Calculations on CdZn5O6 (P3m1) (at the lattice parameters of MgZn5O6) with HSEsol yield a computed band gap of 1.61 eV.
Calculations on HfTi2SiO8 (C2/m) (+1% isotropic strain within the (001) plane) with PBE yield a longest distance from Si to its first shell of neighbours of 1.924 Å and a strain normal to the (001) plane of -1.077 %.
With rev-vdW-DF2, we obtain for TiReS4 (P-6m2) a volume of 17.7 Å³ per atom.
Calculations on Zn2In2O5 (P63/mmc) (+2% isotropic strain within the (0001) plane) with PBEsol yield a volume of 13.2 Å³ per atom.
With PBEsol, we obtain for In3ScO6 (R3) (-0.75% isotropic strain within the (0001) plane) an energy relative to the unstrained cell of 1.504 meV/atom and a mean in-plane stress, positive in tension of -2.375 GPa.
Calculations on Ba2ZrTiO6 (Pmm2) (+1% isotropic strain within the (001) plane) with rigid-ion Morse (force field) (remark: doubtful) yield an energy relative to the unstrained cell of 2.896 meV/atom and a mean in-plane stress, positive in tension of 3.268 GPa.
With PW91, we obtain for ordered In0.5Al0.5N (P3m1) a computed smallest direct gap of 0.911 eV. Experiment gives In0.5Al0.5N (alloy, wurtzite, P63mc) an optical gap of 2.56 eV (film, sputtered on sapphire, degenerate n-type 10^20-10^21 cm-3, Burstein-Moss shifted).
With PBEsol, we obtain for Ba6SiGeO10 (I-42m) an electron effective mass of 0.49 electron masses.